Computed values

In₂RuLaBa (space group P4/mmm, #123) by DFT (r2SCAN) → field gradient Vzz (Ba) -0.69 ×10²¹ V/m², field gradient's asymmetry (Ba) 0.00, quadrupole coupling size (Ba) 3.93 MHz, highest NQR line (Ba) 1.96 MHz, field gradient Vzz (Ru) 12.0 ×10²¹ V/m², field gradient's asymmetry (Ru) 0.00